DFT results

Calculations on the reaction Hf(NMe2)4 → C8H23HfN4* + H* (by C-H scission; Hf(NMe2)4 = tetrakis(dimethylamido)hafnium) at a full inhibitor layer of chlorotrimethylsilane (bound by SiMe3Cl → SiC3H9* + Cl*; 2.0 per nm²), less one molecule per cell, on bare (110) face of tungsten (1.48 nm² surface unit cell) with r2SCAN+rVV10 (remark: an unconfirmed saddle; the inhibitors move aside, over an unknown barrier) yield a transition-state C–H distance (reacting atoms) of 1.49 angstrom, a transition-state H–W distance (reacting atoms) of 1.83 angstrom and a transition-state C–W distance (reacting atoms) of 2.47 angstrom.
With r2SCAN+rVV10, we obtain for the reaction Hf(NMe2)4 → C8H23HfN4* + H* (by C-H scission; Hf(NMe2)4 = tetrakis(dimethylamido)hafnium) at a full inhibitor layer of acetylacetone (enol) (bound by Hacac → C5H7O2* + ½ H2; 2.7 per nm²), less one molecule per cell, on bare (111) face of copper (1.48 nm² surface unit cell) (remark: the inhibitors move aside, over an unknown barrier) a transition-state C–H distance (reacting atoms) of 1.92 angstrom, a transition-state H–Cu distance (reacting atoms) of 1.86 angstrom and a transition-state C–Cu distance (reacting atoms) of 2.63 angstrom.
With r2SCAN+rVV10, we obtain for the reaction HfCp(NMe2)3 → C11H22HfN3* + H* (by C-H scission; HfCp(NMe2)3 = (cyclopentadienyl)tris(dimethylamido)hafnium) at a full inhibitor layer of HCOOH (bound by HCOOH → CHO2* + ½ H2; 7.6 per nm²), less one molecule per cell, on bare (0001) face of ruthenium (1.57 nm² surface unit cell) (remark: an unconfirmed saddle; the inhibitors move aside, over an unknown barrier) a transition-state C–H distance (reacting atoms) of 1.79 angstrom, a transition-state H–Ru distance (reacting atoms) of 1.75 angstrom and a transition-state C–Ru distance (reacting atoms) of 3.48 angstrom.
Calculations on the reaction Ru(tmm)(CO)3 → C7H5O3Ru* + H* (by C-H scission; Ru(tmm)(CO)3 = tricarbonyl(trimethylenemethane)ruthenium) at a full inhibitor layer of ethanol (bound by EtOH → C2H5O* + ½ H2; 5.9 per nm²), less one molecule per cell, on bare (110) face of molybdenum (1.54 nm² surface unit cell) with r2SCAN+rVV10 (remark: the inhibitors move aside, over an unknown barrier; the reference layer relaxed to a lower form) yield a transition-state C–H distance (reacting atoms) of 1.65 angstrom, a transition-state H–Mo distance (reacting atoms) of 1.76 angstrom and a transition-state C–Mo distance (reacting atoms) of 2.26 angstrom.
Calculations on the reaction Hf(NMe2)4 → C8H23HfN4* + H* (by C-H scission; Hf(NMe2)4 = tetrakis(dimethylamido)hafnium) at a full inhibitor layer of (dimethylamino)trimethylsilane (bound by SiMe3(NMe2) → SiC3H9* + C2H6N*; 1.3 per nm²) on bare C54-TiSi2(001) (1.57 nm² cell) with r2SCAN+rVV10 (remark: the slab has a lower form) yield a transition-state C–H distance (reacting atoms) of 1.72 angstrom, a transition-state H–Ti distance (reacting atoms) of 1.85 angstrom and a transition-state C–Si distance (reacting atoms) of 3.42 angstrom.
With r2SCAN+rVV10, we obtain for the reaction Ru(EtCp)2 → C14H17Ru* + H* (by C-H scission, on the surface's metal atoms; Ru(EtCp)2 = bis(ethylcyclopentadienyl)ruthenium) at a full inhibitor layer of butanal (bound by butanal → C4H7O* + ½ H2; 5.6 per nm²) on pristine (100) surface of TiN (1.78 nm² surface unit cell) (remark: an unconfirmed saddle) a transition-state C–H distance (reacting atoms) of 1.79 angstrom, a transition-state H–Ti distance (reacting atoms) of 2.18 angstrom and a transition-state C–Ti distance (reacting atoms) of 2.20 angstrom.
With r2SCAN+rVV10, we obtain for the reaction Ru(tmm)(CO)3 → C7H5O3Ru* + H* (by C-H scission; Ru(tmm)(CO)3 = tricarbonyl(trimethylenemethane)ruthenium) at a full inhibitor layer of ethanol (bound by EtOH → C2H5O* + ½ H2; 4.2 per nm²) on bare Pt(111) (1.67 nm² cell) (remark: the reference layer relaxed to a lower form) a transition-state C–H distance (reacting atoms) of 1.69 angstrom, a transition-state H–Pt distance (reacting atoms) of 2.48 angstrom and a transition-state C–Pt distance (reacting atoms) of 2.01 angstrom.
Calculations on the reaction Ru(EtCp)2 → C14H17Ru* + H* (by C-H scission; Ru(EtCp)2 = bis(ethylcyclopentadienyl)ruthenium) at a full inhibitor layer of aniline (bound by aniline → C6H6N* + ½ H2; 2.0 per nm²), less one molecule per cell, on bare Co(0001) (1.47 nm² cell) with r2SCAN+rVV10 (remark: an unconfirmed saddle) yield a transition-state C–H distance (reacting atoms) of 1.57 angstrom, a transition-state H–Co distance (reacting atoms) of 1.52 angstrom and a transition-state C–Co distance (reacting atoms) of 1.95 angstrom.